DFT results

Within SevenNet-l3i5 (machine-learned potential), WRh3 (P63/mmc) (+1% biaxial strain in the (0001) plane) is found to have a strain-induced change in total energy of 3.771 meV per atom and a mean in-plane stress σ_∥ (positive = tensile) of 4.046 GPa.
Ba₃ZrSn₂O₉ (No. 123) ((001)-plane biaxial strain: +2.4%) was studied in rigid-ion Morse (force field), where its strain-induced change in total energy equals 15.94 meV per atom and its mean in-plane stress σ_∥ (positive = tensile) equals 7.063 GPa.
Within PET-OMat-S (machine-learned potential), zinc-blende GaAs ((001)-plane biaxial strain: -1.5%) is found to have a strain-induced change in total energy of 3.632 meV per atom and a mean in-plane stress σ_∥ (positive = tensile) of -1.629 GPa.
Within r2SCAN, β-Ag₂Te (No. 14) ((010)-plane biaxial strain: -3%) is found to have a strain-induced change in total energy of 13.88 meV per atom and a mean in-plane stress σ_∥ (positive = tensile) of -3.276 GPa.